Simulation summary

## CaMg$_{2}$Sb$_{2}$ [P-3m1], +1% uniaxial deformation along [11-20]
PBE results
strain energy: 0.573 meV atom⁻¹
longitudinal stress in uniaxial tension (+) or compression (−): 0.643 GPa

## Ba$_{2}$TiSnO$_{6}$ [P4/mmm], uniaxial strain ∥ [001]: +2%, transverse dimensions constant
r2SCAN results
strain energy: 4.247 meV atom⁻¹
longitudinal stress in uniaxial tension (+) or compression (−): 5.370 GPa

## ordered In$_{1.5}$Al$_{0.5}$O$_{3}$ [R3], -0.8% uniaxial deformation along [0001]
SevenNet-l3i5 (machine-learned potential) results
strain energy: 0.432 meV atom⁻¹
longitudinal stress in uniaxial tension (+) or compression (−): -1.450 GPa

## ordered In$_{0.75}$Ga$_{0.25}$Se$_{0.5}$S$_{0.5}$ [R3m], +1.6% (0001) biaxial strain
r²SCAN+D3(BJ) results
strain energy: 3.983 meV atom⁻¹
mean in-plane stress σ$_{∥}$ (positive = tensile): 1.494 GPa

## Cs$_{2}$MgH$_{2}$F$_{2}$ [I4/mmm], uniaxial strain ∥ [001]: +3%, transverse dimensions constant
PET-MAD-S 1.6 (machine-learned potential) results
strain energy: 1.403 meV atom⁻¹
longitudinal stress in uniaxial tension (+) or compression (−): 0.727 GPa

## rock-salt magnesia, +1% uniaxial deformation along [111]
PET-MAD-S 1.6 (machine-learned potential) results
strain energy: 1.071 meV atom⁻¹
longitudinal stress in uniaxial tension (+) or compression (−): 3.624 GPa

## GaAlP2 [R3m], -1.2% biaxial strain in the (0001) plane
PBEsol results
strain energy: 3.723 meV atom⁻¹
mean in-plane stress σ$_{∥}$ (positive = tensile): -2.394 GPa

## HfSnS$_{2}$Se$_{2}$, 2D sheet, +3% in-plane uniaxial strain perpendicular to the shortest lattice vector
MACE-MPA-0 (machine-learned potential) results
strain energy: 5.559 meV atom⁻¹
2D uniaxial stress σ (positive in tension): 1.383 N/m

## AlBAs2 [R3m], +3.6% uniaxial strain along [1-100], other dimensions held
PBE results
strain energy: 10.92 meV atom⁻¹
longitudinal stress in uniaxial tension (+) or compression (−): 4.994 GPa

## Rh$_{5}$Ga$_{2}$As [Pbam], +1% (100) biaxial strain
MACE-MPA-0 (machine-learned potential) results
strain energy: 2.256 meV atom⁻¹
mean in-plane stress σ$_{∥}$ (positive = tensile): 2.486 GPa

## Cd2HgS3 [Imm2], -0.75% biaxial strain in the (001) plane
PBE results
strain energy: 0.398 meV atom⁻¹
mean in-plane stress σ$_{∥}$ (positive = tensile): -0.316 GPa

## HfWO$_{5}$ [Pm], +1.5% (100) biaxial strain
CHGNet 0.3.0 (machine-learned potential) results
strain energy: 5.274 meV atom⁻¹
mean in-plane stress σ$_{∥}$ (positive = tensile): 4.116 GPa

## ZrTiO4 [Pmn21], +4.5% shear strain between [100] and [010]
rigid-ion Morse (force field) results
strain energy: 2.834 meV atom⁻¹
shear stress τ: 1.048 GPa

## Al$_{3}$PAs$_{2}$ [P3m1], shear strain of +4.5% between the [11-20] and [0001] directions
SevenNet-0 (machine-learned potential) results
strain energy: 4.488 meV atom⁻¹
shear stress τ: 1.405 GPa

## ZrHf$_{2}$C$_{2}$Si [P3m1], (0001) in-plane biaxial strain of -3.6%, no out-of-plane cell relaxation
PET-OMat-S (machine-learned potential) results
strain energy: 54.84 meV atom⁻¹
mean in-plane stress σ$_{∥}$ (positive = tensile): -17.71 GPa

## ordered Sn$_{0.2}$Si$_{0.8}$ [R-3m], +2.4% (10-10) biaxial strain
PET-OMat-S (machine-learned potential) results
strain energy: 12.30 meV atom⁻¹
mean in-plane stress σ$_{∥}$ (positive = tensile): 3.419 GPa

## K$_{4}$SnS$_{4}$ [P-43m], +1.5% (001) biaxial strain
PET-MAD-S 1.6 (machine-learned potential) results
strain energy: 1.870 meV atom⁻¹
mean in-plane stress σ$_{∥}$ (positive = tensile): 0.625 GPa

## Sr2ZrO4 [Pbam], -1% biaxial strain in the (010) plane
PBE results
strain energy: 1.919 meV atom⁻¹
mean in-plane stress σ$_{∥}$ (positive = tensile): -1.880 GPa

## MnSe (manganese(II) selenide) [Pmc2$_{1}$], -2% uniaxial deformation along [100]
PET-OMat-S+D3(BJ) (machine-learned potential) results
remark: doubtful
strain energy: 1.212 meV atom⁻¹
longitudinal stress in uniaxial tension (+) or compression (−): -0.773 GPa

## orthorhombic lanthanum dititanate [Cmc2$_{1}$], -0.75% (001) biaxial strain
PET-OMat-S (machine-learned potential) results
strain energy: 0.942 meV atom⁻¹
mean in-plane stress σ$_{∥}$ (positive = tensile): -1.585 GPa

## SiGe [Ama2], +1% uniaxial strain along [010]
MACE-MPA-0 (machine-learned potential) results
strain energy: 0.568 meV atom⁻¹
longitudinal stress in uniaxial tension (+) or compression (−): 0.846 GPa

## ordered In$_{0.8}$Al$_{0.2}$P$_{0.4}$Sb$_{0.6}$ [Imm2], (001) in-plane biaxial strain of +1%, no out-of-plane cell relaxation
PBEsol results
strain energy: 2.112 meV atom⁻¹
mean in-plane stress σ$_{∥}$ (positive = tensile): 1.136 GPa

## Co$_{3}$RhAl$_{4}$ [Im-3m], -0.75% (110) biaxial strain
PET-OMAD-S (machine-learned potential) results
strain energy: 1.616 meV atom⁻¹
mean in-plane stress σ$_{∥}$ (positive = tensile): -2.990 GPa

## FeRu [P4/mmm], -0.5% uniaxial deformation along [100]
SevenNet-l3i5 (machine-learned potential) results
strain energy: 0.196 meV atom⁻¹
longitudinal stress in uniaxial tension (+) or compression (−): -1.053 GPa

## ordered In$_{0.4}$Ga$_{0.6}$As [R3m], +1.5% (0001) biaxial strain
PET-MAD-S 1.6+D3(BJ) (machine-learned potential) results
strain energy: 4.293 meV atom⁻¹
mean in-plane stress σ$_{∥}$ (positive = tensile): 1.839 GPa

## W$_{2}$MoS$_{6}$, 2D sheet, +2.4% in-plane uniaxial strain perpendicular to the shortest lattice vector
PBE results
strain energy: 6.940 meV atom⁻¹
2D uniaxial stress σ (positive in tension): 3.105 N/m

## cubic SrTiO3 [Pm-3m], -3% uniaxial strain along [001]
PBEsol results
strain energy: 11.43 meV atom⁻¹
longitudinal stress in uniaxial tension (+) or compression (−): -10.52 GPa

## zinc-blende ZnTe, -0.5% (001) biaxial strain
r²SCAN+D3(BJ) results
strain energy: 0.426 meV atom⁻¹
mean in-plane stress σ$_{∥}$ (positive = tensile): -0.355 GPa

## ordered Cd$_{0.5}$Hg$_{0.25}$Zn$_{0.25}$S [P3m1], -3% uniaxial deformation along [11-20]
Stillinger-Weber (force field) results
strain energy: 6.738 meV atom⁻¹
longitudinal stress in uniaxial tension (+) or compression (−): -3.000 GPa

## ordered Mg$_{0.5}$Cd$_{0.5}$S [R-3m], -1.6% uniaxial deformation along [11-20]
SevenNet-l3i5 (machine-learned potential) results
strain energy: 1.457 meV atom⁻¹
longitudinal stress in uniaxial tension (+) or compression (−): -1.508 GPa

## TaPO$_{5}$ [C2/c], -1.2% (100) biaxial strain
PBEsol results
strain energy: 2.751 meV atom⁻¹
mean in-plane stress σ$_{∥}$ (positive = tensile): -2.407 GPa

## MgGeN2 [P21/c], +2% biaxial strain in the (010) plane
PBE results
strain energy: 5.945 meV atom⁻¹
mean in-plane stress σ$_{∥}$ (positive = tensile): 3.712 GPa